Calculated properties

We ran r²SCAN+rVV10 on CuGaTeSe [R3m] and found that its formation energy is -0.33 eV/atom. When BaRuV2O8 [P-3] is calculated with r2SCAN, the formation energy is -2.39 eV/atom.